Simulation summary

[G₀W₀@r²SCAN (with r²SCAN's spin-orbit coupling added)] β-TaON (No. 14): calculated minimum direct band gap (G0W0+SOC) = 3.22 eV, calculated energy difference between the lowest direct and fundamental quasiparticle gaps (G₀W₀ including spin–orbit coupling) = 0.17 eV
[G₀W₀@r²SCAN (with r²SCAN's spin-orbit coupling added)] monoclinic YAlSe₃ (No. 6): calculated minimum direct band gap (G0W0+SOC) = 3.03 eV, calculated energy difference between the lowest direct and fundamental quasiparticle gaps (G₀W₀ including spin–orbit coupling) = 0.02 eV
[G₀W₀@r²SCAN (with r²SCAN's spin-orbit coupling added)] tetragonal GaVO₄ (No. 82): calculated minimum direct band gap (G0W0+SOC) = 6.32 eV, calculated energy difference between the lowest direct and fundamental quasiparticle gaps (G₀W₀ including spin–orbit coupling) = 0.25 eV
[G₀W₀@r²SCAN (with r²SCAN's spin-orbit coupling added)] monoclinic AgZnInTe₃ (No. 8): calculated minimum direct band gap (G0W0+SOC) = 0.99 eV, calculated energy difference between the lowest direct and fundamental quasiparticle gaps (G₀W₀ including spin–orbit coupling) = 0.00 eV
[G₀W₀@r²SCAN (with r²SCAN's spin-orbit coupling added)] orthorhombic BaSi2 (Pnma): calculated minimum direct band gap (G0W0+SOC) = 1.57 eV, calculated energy difference between the lowest direct and fundamental quasiparticle gaps (G₀W₀ including spin–orbit coupling) = 0.13 eV
[G₀W₀@r²SCAN (with r²SCAN's spin-orbit coupling added)] monoclinic Bi₂In₄S₉ (No. 11): calculated minimum direct band gap (G0W0+SOC) = 2.34 eV, calculated energy difference between the lowest direct and fundamental quasiparticle gaps (G₀W₀ including spin–orbit coupling) = 0.05 eV
[G₀W₀@r²SCAN (with r²SCAN's spin-orbit coupling added)] rhombohedral Pb₄Bi₂S₇ (No. 166): calculated minimum direct band gap (G0W0+SOC) = 0.65 eV, calculated energy difference between the lowest direct and fundamental quasiparticle gaps (G₀W₀ including spin–orbit coupling) = 0.00 eV
[G₀W₀@r²SCAN (with r²SCAN's spin-orbit coupling added)] AgGaGe2Se6 (Cc): calculated minimum direct band gap (G0W0+SOC) = 2.45 eV, calculated energy difference between the lowest direct and fundamental quasiparticle gaps (G₀W₀ including spin–orbit coupling) = 0.03 eV